DFT results

A-lanthana, oxygen self-interstitial, charge +1, spin 1/2, about Ci symmetry, nucleus: La with 7 O at 2.37 to 2.75 Å, 4.11 Å from the atom with the most spin, mean of 2 alike by DD-PBE0 on HSE06 geometries (remark: this charge is never the stable one) => N↑ − N↓ in the atom's Voronoi cell 0.000 electrons
Si0.5Ge0.5(100) with Si–OH and Ge–H on every dimer, alternating sides along the dimer row, Mo atom (in ClMoO2; bonded to 2 O and Cl, and to O of the surface) of the adsorbed product of the step O-H* + MoO2Cl2 → O-MoO2Cl* + HCl, adsorbed at an areal density of 0.82/nm² by r2SCAN ΔSCF on r2SCAN+rVV10 geometries (remark: its lab check passed, but had no case like this; one random arrangement of the alloy; its calibration, in a metal, may not carry over; the product may have lower forms; less sure, as electrons probably drifted into a level that the hole pulls down; functionals disagree widely; less sure for a transition metal in a compound) => Mo 3d5/2 XPS binding energy referred to the vacuum level of the surface before adsorption and calibrated to a single measured peak 236.16 eV
the gas-phase dissociation Mo(CO)3(PMe3)⁺ → Mo(CO)3⁺ + PMe3 by ωB97M-V//ωB97X-D3(BJ) (remark: not checked against measurements; far from the other functionals) => dissociation energy at 0 K 2.63 eV
reaction Ru(CH2CHCHCH2)(PhEt)* → Ru(PhEt)* + CH2CHCHCH2* on Ru(0001) precovered with 0.6 PhEt per nm², 1.59 nm² cell, PhEt: ethylbenzene by RPBE//rev-vdW-DF2 (remark: DFT didn't follow the whole path) => Ea,app (from the gas-phase reactant) 0.76 eV, ΔΔE_TS (covered − clean, each vs. gas phase) 0.30 eV
Na3Cu4S4 in Pbam, orthorhombic, crystal structure from r2SCAN, cell edges c, a, b in order of increasing length by HSE06 => (ρ₀λ)_a, constant mean free path 2970 ×10⁻¹⁶ Ω m², ρ₀λ product along b (constant mean free path approximation) 4310 ×10⁻¹⁶ Ω m², (ρ₀λ)_c, constant mean free path 16.4 ×10⁻¹⁶ Ω m², product of bulk resistivity and electron mean free path ρ0λ (constant λ, conductivity averaged over directions) 48.7 ×10⁻¹⁶ Ω m²
amorphous In-Ga-Zn oxide (In:Ga:Zn = 2:1:1), Zn atom (bonded to 4 O at 1.96 to 2.06 Å), defect-free, quenched sample 5 by r2SCAN (remark: such values missed their lab check; a learned potential made the glass) => ⁶⁷Zn C_Q -12.4 MHz, ηQ 0.10
amorphous-phase InGaZnO4, In atom (with a share of the trapped electrons; neighbours O at 2.11, 2.18, 2.49 and 2.52 Å; nearest metal Ga at 2.72 Å; 3.25 Å from the defect) at interstitial H (charge -1; as a hydroxyl; nearest metals Ga at 2.6 Å, Zn at 2.6 Å, Zn at 2.7 Å, In at 3.0 Å and Ga at 3.2 Å) by r2SCAN (remark: a learned potential made the glass; it may ionize in a larger cell; metals trap two of the electrons, and in HSE06 such forms are almost never as stable as charge +1; includes a lasting rearrangement of the glass) => increase in s-electron count within the atomic sphere relative to the same atom without the defect 0.22
clean NiAl(110) vs. a-HfO2 with 6.7 OH/nm², initial uptake of tetrakis(dimethylamido)hafnium with no inhibitor, gas-phase precursor at a pressure of 10 Pa by transition-state theory on optB88-vdW//r2SCAN+rVV10 (no better than guessing on published processes) (remark: r2SCAN+rVV10 missed its lab check on sticking probabilities; first steps on ideal surfaces, not a film's selectivity; one patch of a glass that a learned potential made; this approach missed its lab check on selectivity; uptake on NiAl(110) may be too high) => log10(rate on NiAl(110) / rate on HfO2) at 150 °C 0.0, log10(rate on NiAl(110) / rate on HfO2) at 250 °C 0.0, log10(rate on NiAl(110) / rate on HfO2) at 350 °C -0.5